Simulation summary

[r2SCAN, of the electrons alone, at long wavelengths] tetragonal Cs4MoO5 (space group I4): index of refraction = 1.805, birefringence Δn = 0.118
[r2SCAN, of the electrons alone, at long wavelengths] rosiaite-type CaSb2O6: index of refraction = 1.833, birefringence Δn = 0.179
[r2SCAN, of the electrons alone, at long wavelengths] hexagonal K2W4O13 (space group P6): index of refraction = 2.099, birefringence Δn = 0.007
[r2SCAN, of the electrons alone, at long wavelengths] triclinic AlSi2O4(PO4) (space group P1): index of refraction = 1.492, birefringence Δn = 0.005
[r2SCAN, of the electrons alone] orthorhombic LiAgMoO4 (space group Imma): index of refraction = 2.073, birefringence Δn = 0.198
[r2SCAN, of the electrons alone, at long wavelengths] cubic Pb2MgWO6: index of refraction = 2.440, birefringence Δn = 0.000
[r2SCAN, of the electrons alone, at long wavelengths] KB5C (space group P4mm): index of refraction = 2.391, birefringence Δn = 0.045
[r2SCAN, of the electrons alone, at long wavelengths] orthorhombic ZnBe(CN2)2 (space group C222): index of refraction = 1.883, birefringence Δn = 0.633